{"formula": "nitrogen vacancy with an added hydrogen atom near the interface of SiO2 deposited on the polar faces of GaN", "case": "at a depth of 3.9 Å in GaN, measured from interface 1 between its Ga face (0001) and SiO2", "xc": "HSE06", "remark": "one site in one model; not checked against measurements", "binding energy (positive if bound) relative to interstitial H 4.8 Å into the GaN (Fermi level at the CBM of GaN) [eV]": 1.64}